Calculated properties

[r2SCAN with semicore states] melt-quenched amorphous InGaZnO4 (quench rate 270 K/ps), Ga atom (bonded to 4 O at 1.80 to 1.91 Å) (the higher in coupling of 2 such), defect-free, quenched sample 1 (remark: such values missed their lab check; a learned potential made the glass): ⁷¹Ga C_Q = 25.6 MHz
[HSE06 on r2SCAN geometries] amorphous In-Ga oxide (In:Ga = 1:5), Ga atom (bonded to 4 O; 3.88 Å from the defect) at an O vacancy holding one H (charge -1; as H on metal; the missing O was bonded to 1 In and 2 Ga; nearest metals Ga at 1.9 Å, In at 2.0 Å, Ga at 2.4 Å, Ga at 3.4 Å and Ga at 3.6 Å) (remark: such values missed their lab check; a learned potential made the glass; metals trap two of the electrons, and in HSE06 such forms are almost never as stable as charge +1): ⁷¹Ga C_Q = 26.5 MHz
[r2SCAN] a-GaZnO (Ga:Zn = 5:1), Ga atom (bonded to 4 O; 3.49 Å from the defect) at interstitial H (charge +1; as a hydroxyl; nearest metals Zn at 2.4 Å, Ga at 2.6 Å, Ga at 2.6 Å, Zn at 2.8 Å and Zn at 2.8 Å) (remark: such values missed their lab check; a learned potential made the glass): ⁷¹Ga C_Q = 7.6 MHz, electric field gradient asymmetry parameter = 0.66
[LAK on r2SCAN geometries] a-GaZnO (Ga:Zn = 1:5), Ga atom (bonded to 4 O; 3.84 Å from the defect) at an O vacancy holding one H (charge +1; as H on metal; the missing O was bonded to 1 Ga and 2 Zn; nearest metals Ga at 1.9 Å, Zn at 2.0 Å, Zn at 2.6 Å, Zn at 2.8 Å and Zn at 2.9 Å) (remark: such values missed their lab check; a learned potential made the glass; includes a lasting rearrangement of the glass): ⁷¹Ga C_Q = 10.1 MHz
[r2SCAN] amorphous mixed oxide of indium, gallium and zinc in the atomic proportions 1:3:2, Ga atom (bonded to 4 O at 1.82 to 1.86 Å), defect-free, quenched sample 1 (remark: such values missed their lab check; a learned potential made the glass): ⁷¹Ga C_Q = 11.2 MHz, electric field gradient asymmetry parameter = 0.53
[LAK on r2SCAN geometries] amorphous mixed oxide of indium, gallium and zinc in the atomic proportions 2:2:1, Ga atom (bonded to 4 O; 2.96 Å from the defect) at interstitial H (charge +1; as a hydroxyl; nearest metals In at 2.3 Å, In at 2.6 Å, In at 2.7 Å, In at 2.7 Å and Ga at 3.0 Å) (remark: such values missed their lab check; a learned potential made the glass; includes a lasting rearrangement of the glass): ⁷¹Ga C_Q = 19.6 MHz
[LAK on r2SCAN geometries] amorphous mixed oxide of indium, gallium and zinc in the atomic proportions 2:3:1, Ga atom (bonded to 4 O at 1.77 to 1.88 Å), defect-free, quenched sample 1 (remark: such values missed their lab check; a learned potential made the glass): ⁷¹Ga C_Q = -13.8 MHz
[r2SCAN] amorphous Ga2O3, Ga atom (bonded to 4 O at 1.85 to 1.90 Å) (the higher in coupling of 2 such), defect-free, quenched sample 2 (remark: such values missed their lab check; a learned potential made the glass; the sign means little, as η is near 1): ⁷¹Ga C_Q = 17.0 MHz, electric field gradient asymmetry parameter = 0.91
[r2SCAN with semicore states] a-GaZnO (Ga:Zn = 1:1), Ga atom (bonded to 4 O at 1.80 to 1.90 Å), defect-free, quenched sample 1 (remark: such values missed their lab check; a learned potential made the glass): ⁷¹Ga C_Q = 15.7 MHz
[LAK on r2SCAN geometries] amorphous mixed oxide of indium, gallium and zinc in the atomic proportions 1:2:1, Ga atom (bonded to 4 O; 2.77 Å from the defect) at an O vacancy (charge +2; the missing O was bonded to 2 In and 1 Ga; nearest metals In at 2.4 Å, Ga at 2.6 Å, Ga at 2.8 Å, In at 3.0 Å and Ga at 3.2 Å) (remark: such values missed their lab check; a learned potential made the glass): ⁷¹Ga C_Q = 19.4 MHz
[r2SCAN] amorphous mixed oxide of indium, gallium and zinc in the atomic proportions 1:1:4, Ga atom (bonded to 4 O; 2.74 Å from the defect) at an O vacancy (charge +2; the missing O was bonded to 1 In, 1 Ga and 1 Zn; nearest metals In at 2.3 Å, Zn at 2.5 Å, Ga at 2.7 Å, In at 3.4 Å and In at 3.5 Å) (remark: such values missed their lab check; a learned potential made the glass): ⁷¹Ga C_Q = -19.8 MHz, electric field gradient asymmetry parameter = 0.61
[HSE06 on r2SCAN geometries] amorphous mixed oxide of indium, gallium and zinc in the atomic proportions 1:4:1, Ga atom (bonded to 4 O; 3.25 Å from the defect) at an O vacancy holding two H (charge 0; as two H on metals; the missing O was bonded to 3 Ga; nearest metals Ga at 1.8 Å, Ga at 2.0 Å, Ga at 2.4 Å, Ga at 2.8 Å and Zn at 3.2 Å) (remark: such values missed their lab check; a learned potential made the glass; the sign means little, as η is near 1): ⁷¹Ga C_Q = -24.1 MHz
[LAK on r2SCAN geometries] amorphous mixed oxide of indium, gallium and zinc in the atomic proportions 3:1:2, Ga atom (bonded to 4 O; 3.95 Å from the defect) at interstitial H (charge -1; as H on metal; nearest metals In at 1.7 Å, Ga at 2.9 Å, In at 3.0 Å, In at 3.4 Å and In at 3.4 Å) (remark: such values missed their lab check; a learned potential made the glass; usually not the lowest form at this charge): ⁷¹Ga C_Q = -18.4 MHz
[r2SCAN with semicore states] a-GaZnO (Ga:Zn = 1:2), Ga atom (bonded to 4 O at 1.81 to 1.89 Å) (the higher in coupling of 2 such), defect-free, quenched sample 1 (remark: such values missed their lab check; a learned potential made the glass): ⁷¹Ga C_Q = 12.5 MHz
[LAK on r2SCAN geometries] amorphous mixed oxide of indium, gallium and zinc in the atomic proportions 1:1:2, Ga atom (with a share of the trapped electrons; neighbours O at 1.86, 1.92 and 1.96 Å; nearest metal Zn at 2.57 Å; 1.54 Å from the defect) at an O vacancy (charge 0; the missing O was bonded to 1 Ga and 2 Zn; nearest metals Ga at 1.5 Å, Zn at 1.6 Å, Zn at 2.0 Å, Zn at 3.5 Å and Zn at 3.6 Å) (remark: such values missed their lab check; a learned potential made the glass): ⁷¹Ga C_Q = -21.5 MHz, electric field gradient asymmetry parameter = 0.48
[LAK on r2SCAN geometries] amorphous In-Ga-Zn oxide (In:Ga:Zn = 3:1:1), Ga atom (bonded to 4 O and 1 H; to 4 O without the defect; 1.85 Å from the defect) at interstitial H (charge -1; as H on metal; nearest metals In at 1.8 Å, Ga at 1.9 Å, In at 2.8 Å, In at 3.0 Å and In at 3.2 Å) (remark: such values missed their lab check; a learned potential made the glass; usually not the lowest form at this charge): ⁷¹Ga C_Q = -11.3 MHz
[LAK on r2SCAN geometries] amorphous In-Ga-Zn oxide (In:Ga:Zn = 4:2:3), Ga atom (bonded to 4 O; 2.77 Å from the defect) at interstitial H (charge -1; as H on metal; nearest metals In at 1.8 Å, Zn at 1.8 Å, Ga at 2.8 Å, In at 2.9 Å and Zn at 3.0 Å) (remark: such values missed their lab check; a learned potential made the glass; usually not the lowest form at this charge): ⁷¹Ga C_Q = -23.3 MHz
[LAK on r2SCAN geometries] a-InGaO (In:Ga = 2:1), Ga atom (bonded to 4 O at 1.84 to 1.95 Å), defect-free, quenched sample 2 (remark: such values missed their lab check; a learned potential made the glass): ⁷¹Ga C_Q = 26.9 MHz
[LAK on r2SCAN geometries] a-GaZnO (Ga:Zn = 2:1), Ga atom (neighbours O at 1.83, 1.84 and 1.91 Å; H at 1.55 Å; nearest metal Zn at 3.05 Å; 1.55 Å from the defect) at an O vacancy holding two H (charge 0; as two H on metals; the missing O was bonded to 3 Ga; nearest metals Ga at 1.9 Å, Ga at 2.0 Å, Ga at 2.4 Å, Ga at 3.3 Å and Ga at 3.4 Å) (remark: such values missed their lab check; a learned potential made the glass): ⁷¹Ga C_Q = -18.3 MHz, electric field gradient asymmetry parameter = 0.76
[LAK on r2SCAN geometries] amorphous In-Ga oxide (In:Ga = 1:1), Ga atom (bonded to 4 O at 1.82 to 1.92 Å), defect-free, quenched sample 4 (remark: such values missed their lab check; a learned potential made the glass): ⁷¹Ga C_Q = -11.2 MHz
[LAK on r2SCAN geometries] amorphous In-Ga oxide (In:Ga = 1:2), Ga atom (bonded to 4 O; 3.27 Å from the defect) at interstitial H (charge -1; as H on metal; nearest metals Ga at 1.5 Å, Ga at 2.1 Å, In at 2.8 Å, Ga at 2.8 Å and In at 2.9 Å) (remark: such values missed their lab check; a learned potential made the glass; usually not the lowest form at this charge): ⁷¹Ga C_Q = 13.7 MHz
[LAK on r2SCAN geometries] amorphous mixed oxide of indium, gallium and zinc in the atomic proportions 2:1:2, Ga atom (bonded to 5 O; 3.61 Å from the defect) at an O vacancy (charge +2; the missing O was bonded to 2 In and 1 Zn; nearest metals In at 2.1 Å, In at 2.4 Å, Zn at 2.7 Å, Ga at 3.1 Å and Zn at 3.4 Å) (remark: such values missed their lab check; a learned potential made the glass): ⁷¹Ga C_Q = -16.7 MHz
[r2SCAN] amorphous In-Ga oxide (In:Ga = 3:1), Ga atom (bonded to 5 O; to 4 O without the defect; 3.44 Å from the defect) at an O vacancy (charge +2; the missing O was bonded to 2 In and 2 Ga; nearest metals In at 2.2 Å, Ga at 2.4 Å, In at 2.5 Å, Ga at 2.6 Å and Ga at 3.4 Å) (remark: such values missed their lab check; a learned potential made the glass; includes a lasting rearrangement of the glass; the sign means little, as η is near 1): ⁷¹Ga C_Q = -12.2 MHz, electric field gradient asymmetry parameter = 0.96
[r2SCAN] amorphous mixed oxide of indium, gallium and zinc in the atomic proportions 10:1:1, Ga atom (bonded to 4 O; 3.59 Å from the defect) at an O vacancy holding two H (charge +2; as one H on metal and a hydroxyl; the missing O was bonded to 3 In; nearest metals In at 1.8 Å, In at 2.3 Å, In at 2.3 Å, In at 3.2 Å and In at 3.6 Å) (remark: such values missed their lab check; a learned potential made the glass): ⁷¹Ga C_Q = 13.0 MHz, electric field gradient asymmetry parameter = 0.81